Computed values

amorphous Al2O3 surface bearing 7.2 OH groups per nm², reaction O-H* + AlMe2(OiPr) → O-AlMe2* + iPrOH (AlMe2(OiPr) = isopropoxodimethylaluminium) at a full inhibitor layer of bis(dimethylamino)dimethylsilane (bound by SiMe2(NMe2)2 + H* → SiC4H12N* + C2H7N; 1.8 per nm²), less one molecule per cell,, 1.11 nm² cell by r2SCAN+rVV10 (remark: one patch of a glass that a learned potential made; the slab has a lower form) → Bader charge of the reacting Al atom at the transition state 2.47 e